Simulation summary

| crystal | space group | system | method | remark | result |
|---|---|---|---|---|---|
| amorphous In-Ga oxide (In:Ga = 1:2) | - | O atom (neighbours Ga at 1.84 Å (which has 4 O), Ga at 1.89 Å (5 O), Ga at 1.95 Å (4 O); 3.61 Å from the defect) at an O vacancy with one H 3.6 Å away (charge -1; as H on metal; the missing O was bonded to 1 In and 2 Ga; the metals nearest to the vacant site are In at 1.5 Å, Ga at 1.7 Å, In at 2.5 Å, Ga at 3.0 Å and Ga at 3.3 Å) | r2SCAN meta-GGA | not checked against measurements; a learned potential made the glass; metals trap two of the electrons, and in HSE06 such forms are almost never as stable as charge +1; without the cell's charged background, about 0.2 eV higher per unit of positive charge; with the core hole its sign may differ | O 1s binding energy shift without final-state effects, relative to the O average in the defect-free film -0.37 eV; defect-induced initial-state shift in the O 1s binding energy of the same atom -1.13 eV |
| aqueous ligand substitution [Ge(OH)4] + C9H7NO → [Ge(C9H6NO)(OH)3] + H2O | - | ligand, in any protonation state: 8-hydroxyquinolinate | r2SCAN-D4/SMD//B3LYP-D4 with 12 explicit outer waters | not checked against measurements, and ωB97M-V/SMD's mean absolute error on binding constants is 2.5 log units | base-10 logarithm of the equilibrium constant at 25 °C 6.3 |
| thermal ALD of Ni on Ni(111) from Ni(iPr-dad)2, then chd | - | doses: 10 Pa for 2 s then 100 Pa for 10 s, with 5 s purges, chd: 1,3-cyclohexadiene, iPr-dad: 1,4-diisopropyl-1,4-diazabutadiene | a mean-field microkinetic model on rev-vdW-DF2 (worse than guessing on published processes) | this model missed its lab check; the model has no sink for the precursor's carbon, so any that stays limits growth; no growth of Ni, with solid C favoured; that may be false, as this functional puts deposition too far uphill | net areal density of Ni atoms added per cycle at 100 °C 0.00 atoms/nm²; net areal density of Ni atoms added per cycle at 200 °C 0.00 atoms/nm²; net areal density of Ni atoms added per cycle at 400 °C 0.00 atoms/nm² |
| (Ga, Mo) co-doped rutile TiO2 with 2 Ga and 1 Mo on Ti sites in 16 formula units | - | lowest-energy configuration in the search, zero-stress geometry, symmetry Cm | HSE06 on r2SCAN+rVV10 geometries | not checked against measurements | calculated E_gap 3.0 eV |
| non-crystalline In–Ga–Zn oxide with [In]:[Ga]:[Zn] = 10:1:1 | - | Ga atom (bonded to 4 O; 3.36 Å from the defect) at interstitial H (charge +1; as a hydroxyl; nearest metals In at 2.8 Å, Zn at 2.8 Å, In at 2.9 Å, Ga at 3.4 Å and In at 3.7 Å) | LAK on r2SCAN geometries | such values missed their lab check; a learned potential made the glass; includes a lasting rearrangement of the glass | C_Q(⁷¹Ga) 26.1 MHz |
| clean Si0.5Ge0.5(100)-p(2×2) with buckled dimers | - | surface Si atom (bonded to 3 Ge, and to O of the adsorbate; 0.6 Å below the adsorbate-free surface's top heavy atom) beside intact adsorbed CO2, at a coverage of 0.82/nm² | PBEsol ΔSCF on r2SCAN+rVV10 geometries | one random arrangement of the alloy | Si 2p3/2 BE (vs. E_vac of the adsorbate-free surface, one-point calibration to experiment) 104.71 eV; Si 2p3/2 chemical shift referenced to the substrate's own Si 2p3/2 line 0.41 eV |
| Al at the Σ3 (112) coherent twin (symmetric tilt about [1-10]) in bcc W | - | substitutional solute on the W site, 1.36 atoms nm⁻² | PBEsol + Landauer transport | the same calculation in r2SCAN missed its lab check on pure metals' clean boundaries; the functionals differ widely on the added resistance; may not be converged | solute-induced increase in specific grain boundary resistance 0.147 fΩ m²; RA 1.11 fΩ m²; mean electron reflection probability 50.6 %; Landauer conductance per unit area 0.4555 ×10¹⁵ S/m² |
| OOH adsorbed on Mo(110) precovered with 4.5 N(CH3)2 per nm² | - | 1.12 nm² cell | RPBE//rev-vdW-DF2 | the same calculation in rev-vdW-DF2 missed its lab check on clean surfaces | formation energy relative to H2O(g) and H2(g) 4.54 eV |
| amorphous In-Ga-O with In:Ga = 1:1 | - | O atom (neighbours Ga at 1.89 Å (which has 4 O), Ga at 1.92 Å (4 O), Ga at 1.97 Å (5 O); 2.43 Å from the defect) at an O vacancy holding one H (charge +1; as H on metal; the missing O was bonded to 3 Ga; nearest metals Ga at 1.7 Å, Ga at 2.0 Å, Ga at 2.3 Å, Ga at 3.3 Å and In at 3.5 Å) | LAK on r2SCAN geometries | such values missed their lab check; a learned potential made the glass | ¹⁷O quadrupole coupling constant (C_Q) 4.48 MHz; quadrupolar asymmetry 0.49 |
| GaN | - | (Cd_{Ga}–Ca_{Ga}) defect complex, charge +1, spin 3/2, about C1 symmetry, nucleus: N with 2 Ga at 1.91 Å, 1 Cd at 2.16 Å and 1 Ca at 2.25 Å, 3.83 Å from the atom with the most spin | DD-PBE0 on HSE06 geometries | a state with opposed spins is lower; the ground state is unsure | isotropic hyperfine parameter A_iso of ¹⁴N 6.22 MHz; ¹⁴N anisotropic hyperfine constant b (A∥ = a + 2b) 9.96 MHz; e²Qq/h (¹⁴N) 3.93 MHz; Voronoi atomic spin population ρ 0.666 electrons |
| non-crystalline In–Ga–Zn oxide with [In]:[Ga]:[Zn] = 2:1:3 | - | H atom (of a hydroxyl; nearest O at 0.973 and 1.88 Å; its O has Zn at 1.93 Å (which has 5 O), In at 2.10 Å (6 O)) at interstitial H (charge +1; as a hydroxyl; nearest metals Zn at 2.6 Å, Ga at 2.8 Å, In at 2.8 Å, In at 2.8 Å and Ga at 2.9 Å) | HSE06 on r2SCAN geometries | such values missed their lab check, which had only other elements; a learned potential made the glass; includes a lasting rearrangement of the glass | electric quadrupole coupling constant C_Q of the ²H nucleus 0.263 MHz; quadrupolar asymmetry 0.06 |
| amorphous In-Zn-O with In:Zn = 1:5 | - | Zn atom (bonded to 4 O at 1.92 to 2.00 Å) (the 3rd highest in coupling of 3 such), quenched structure 6, no defects | r2SCAN with semicore states | such values missed their lab check; a learned potential made the glass | ⁶⁷Zn quadrupole coupling constant (C_Q) -16.3 MHz |
| vanadium on Zr's site in free-standing monolayer ZrNCl (β) | - | - | dielectric-dependent range-separated hybrid r2SCAN | such values missed their lab check | ε(+1/0) − Ev 2.02 eV; donor ionization energy (+1/0) 1.86 eV; CTL (+1/0) w.r.t. vacuum -5.95 eV; acceptor ionization energy (0/-1) 2.57 eV; Ec − ε(0/-1) 1.31 eV; CTL (0/-1) w.r.t. vacuum -5.40 eV |
| amorphous Zn2SiO4 | - | reaction Si-O + H2 → Si-H + H-O of one molecule with one Si-O bond, at one 1.65 Å bond picked for a low product, with the attacked Si bonded to 4 O, and the leaving O to 1 Si and 2 Zn at angles of 91° and 111° to the bond | r2SCAN+rVV10 | a learned potential made the glass; reducing the cations instead may be far more favourable | calculated HOMO–LUMO gap of the transition-state cell at Γ 2.04 eV; calculated Eg(Γ) of the product cell 2.72 eV |
| gaseous Mo(SiMe3)F5 | - | name: pentafluoro(trimethylsilyl)molybdenum | binary-encounter-Bethe (BEB) theory on G0W0 levels//ωB97X-D3(BJ) | not checked against measurements | Maxwellian electron-impact ionization rate coefficient at Te = 2 eV 2.3e-16 m³/s; Maxwellian electron-impact ionization rate coefficient at Te = 3 eV 2.4e-15 m³/s; Maxwellian electron-impact ionization rate coefficient at Te = 5 eV 2e-14 m³/s; Maxwellian electron-impact ionization rate coefficient at Te = 10 eV 1.2e-13 m³/s |
| MgZnSe2 | P-4m2, tetragonal | Ar_{i} center, atomically ordered alloy | DD-RSH-CAM | the carriers may be the host's own; a lower state may be missing; this method missed its lab check | highest stable charge state 2 e; lowest value of q among the stable charge states 0.00 e |
| HfZrO4 | Pc, monoclinic | (W_{Hf}–La_{Zr}) defect complex, polar orthorhombic phase, Hf and Zr in alternate (001) planes, charge -2, spin 3/2, about C1 symmetry, nucleus: O with 1 Hf at 2.05 Å, 1 W at 2.11 Å, 1 Zr at 2.18 Å and 1 La at 2.83 Å, 2.11 Å from the atom with the most spin | HSE06 hybrid DFT | the sign means little, as η is near 1 | e²qQ/h for ¹⁷O -1.97 MHz; η_EFG 0.99 |
| InGaZnO4 (amorphous) | - | H atom (neighbours Zn at 1.72 Å (which has 3 O), In at 1.99 Å (5 O); nearest O at 2.60 and 2.85 Å) at an O vacancy holding one H (charge 0; as H on metal; the missing O was bonded to 3 In and 1 Zn; nearest metals Zn at 1.8 Å, In at 2.2 Å, In at 2.4 Å, In at 2.4 Å and Ga at 3.7 Å) | r2SCAN meta-GGA | a learned potential made the glass; it may ionize in a larger cell; this form is never the stable one in HSE06 | Ns↑ − Ns↓ in the atom's PAW sphere 0.024 electrons |
| α-Al2O3 | R-3c | F on O's site next to a vacancy of O, net spin 0 μB at charge +1 and 1 μB at charge 0, in a metastable form at charge +1 | r2SCAN meta-GGA | from an extrapolated curve; such barriers missed their lab check, and real ones can be far lower | height of the crossing point above the initial-state minimum in the configuration coordinate diagram, electron capture at q = +1 0.03 eV; non-radiative electron-capture barrier by Marcus theory, starting from charge state +1 0.02 eV |
| interstitial O in amorphous In-Zn oxide (In:Zn = 1:3) | - | at a site where it rests at charge 0 as a peroxide ion, with O bonded to Zn at 1.98 Å, Zn at 2.04 Å, Zn at 2.42 Å, and O bonded to Zn at 1.98 Å, Zn at 2.04 Å | r2SCAN meta-GGA | a learned potential made the glass; not checked against measurements, and a related check on crystals missed; a single hole may be bound too weakly; one site in one model; includes a lasting rearrangement of the glass | Ec − ε(0/-1) 0.21 eV; Ec − ε(-1/-2) 0.67 eV; acceptor ionization energy (0/-1) 0.75 eV; ε(-1/-2) − Ev 0.30 eV |
| zincblende BP | F-43m, cubic | F_{P} center, charge state -1, 1 unpaired electron, off-center F, free-carrier scattering neglected, defect concentration 1×10²⁰ cm⁻³ | HSE06 (partly with r2SCAN force constants) + T-matrix and Boltzmann transport | the same calculation in r2SCAN missed its lab check on dopants that give free carriers; leaves out scattering by the defect's spin or reorientation; from a small supercell, whose images affect the defect strongly | mode-averaged phonon-defect scattering rate at 1.5 THz with only the interatomic force constants (IFCs) perturbed 0.21 ns⁻¹; mode-averaged phonon-defect scattering rate at 2 THz with only the interatomic force constants (IFCs) perturbed 0.72 ns⁻¹; mode-averaged phonon-defect scattering rate at 3 THz with only the interatomic force constants (IFCs) perturbed 6.7 ns⁻¹; mode-averaged phonon-defect scattering rate at 4 THz with only the interatomic force constants (IFCs) perturbed 240 ns⁻¹; mode-averaged phonon-defect scattering rate at 6 THz with only the interatomic force constants (IFCs) perturbed 140 ns⁻¹; mode-averaged phonon-defect scattering rate at 8 THz with only the interatomic force constants (IFCs) perturbed 140 ns⁻¹ |
| CdTe | - | F_{Te} center, charge state -1 | r2SCAN meta-GGA | such values missed their lab check, which had only other elements | average change in cadmium 3d binding energy from its perfect-crystal value for 2 atoms 2.4 Å from the defect center (initial-state approximation) -0.40 eV; average change in cadmium 3d binding energy from its perfect-crystal value for 2 atoms 2.6 Å from the defect center (initial-state approximation) -0.59 eV; average change in tellurium 3d binding energy from its perfect-crystal value for 4 atoms 4.2 Å from the defect center (initial-state approximation) -0.24 eV; average change in tellurium 3d binding energy from its perfect-crystal value for 2 atoms 4.3 Å from the defect center (initial-state approximation) -0.28 eV; average change in tellurium 3d binding energy from its perfect-crystal value for 2 atoms 4.5 Å from the defect center (initial-state approximation) -0.15 eV; average change in cadmium 3d binding energy from its perfect-crystal value for 2 atoms 4.9 Å from the defect center (initial-state approximation) -0.21 eV |
| ZnO | - | (F_{O}–Ag_{Zn}) defect complex, charge state +1, total spin 1/2, point group approx. Cs | r2SCAN on HSE06 geometries | - | total spin population on the Ag atoms 0.36 electrons; total spin population on the F atoms 0.00 electrons; total spin population on the O atoms 0.59 electrons; total spin population on the Zn atoms 0.05 electrons |
| interstitial H in non-crystalline In-Ge oxide of metal ratio In:Ge = 5:1 | - | realization no. 1 of the 155-atom cell | HSE06 (relaxed in HSE06) + transition-state theory with r2SCAN prefactors | a learned potential made the glass; the activation energy is too high, to judge by measurements on In-Ga-Zn oxides | log₁₀(D / cm² s⁻¹) in charge state +1 at 100 °C -12.5; log₁₀(D / cm² s⁻¹) in charge state +1 at 200 °C -10.4; log₁₀(D / cm² s⁻¹) in charge state +1 at 300 °C -9.0; log₁₀(D / cm² s⁻¹) in charge state +1 at 400 °C -8.0 |